Simulation summary

Q: What does HSE06 give for Fe<sub>5</sub>SiSn<sub>2</sub> [Cmmm, no. 65] (+3% uniaxial deformation along [010], cell otherwise fixed) (remark: not the ground state; doubtful: the run may have ended in a false, metastable or unconverged electronic or spin state)?
A: The net magnetization is 1.18 μB per atom.

Q: What does PBEsol give for Pb2MnMoO6 [I4/m] (remark: doubtful)?
A: The net magnetization is 0.34 μB per atom.

Q: What does PBEsol give for Ni<sub>5</sub>Pt<sub>6</sub>Si [Cmmm, no. 65]?
A: The net magnetization is 0.32 μB per atom.

Task: estimate the AM05 result for PbMn4Se2Te3 [I-4m2] (on the lattice of PbCd4Se2Te3).
Answer: net magnetization 2.00 μB per atom

Q: What does HSE06 give for CGd<sub>2</sub>N<sub>2</sub>O<sub>2</sub> [P-3m1, no. 164] (same cell size and shape as Ho<sub>2</sub>CN<sub>2</sub>O<sub>2</sub>)?
A: The net magnetization is 2.00 μB per atom.

Q: What does rSCAN give for Co<sub>4</sub>NbRu [F-43m, no. 216]?
A: The net magnetization is 1.21 μB per atom.

Q: What does r2SCAN give for Al<sub>3</sub>GaNb<sub>4</sub>Ru<sub>4</sub>V<sub>4</sub> [P-43m, no. 215] (same cell size and shape as Nb<sub>4</sub>Mn<sub>4</sub>Ru<sub>4</sub>Al<sub>3</sub>Ga)?
A: The net magnetization is 0.74 μB per atom.

Q: What does OFR2 give for FeMg<sub>7</sub>O<sub>8</sub> [P4/mmm, no. 123]?
A: The net magnetization is 0.25 μB per atom.